Formula & System & Functional & Remark & N$_{contacts}$/A for Ba(film)–Mo(electrode) [per nm²] & Closest Ba(film)···Mo(electrode) contact [Å] & avg. contact length, film Ba to electrode Mo [Å] & N$_{contacts}$/A for Ba(film)–Sr(electrode) [per nm²] & Closest Ba(film)···Sr(electrode) contact [Å] & avg. contact length, film Ba to electrode Sr [Å] \\
\hline
short-circuited metal-ferroelectric-metal capacitor of P4mm BaTiO$_3$(001) with MoO$_2$-terminated SrMoO$_3$(001) as the metal & 17 cation planes thick, ending in BaO, cubic perovskite SrMoO3 strained to fit the film, abrupt single-domain model, at the interface that the polarization points away from & r²SCAN+rVV10 & not checked against measurements & 25.4 & 3.51 & 3.51 & 6.4 & 4.07 & 4.07 \\